With GGA-PBEsol, we obtain for AgAs2AuK4 [C2/m, No. 12] an effective mass of electrons of 0.31 mₑ.

With optB88-vdW, we obtain for Pb4S2SeTe [P2/m, No. 10] (remark: doubtful) an effective mass of electrons of 0.14 mₑ.

With MACE-MPA-0 (machine-learned potential), we obtain for YNbO4 (yttrium orthoniobate) [P21, No. 4] a VRH shear modulus G of 63.29 GPa, an E_Hill of 163.2 GPa, an isotropic Poisson ratio (VRH) of 0.290, a polycrystalline longitudinal sound velocity of 6.275 km s⁻¹, a transverse sound velocity vt of the polycrystalline aggregate of 3.414 km s⁻¹ and a θD from elastic constants of 488.2 K.

With r2SCAN+D3(BJ), we obtain for a neutral vacant Sr site (VSr) in Ca2F6Sr [I4/mmm, No. 139] (36-atom host supercell) a net spin magnetisation per cell of 2 μ_B and a highest spin magnetic moment among all atomic sites of 0.206 μ_B.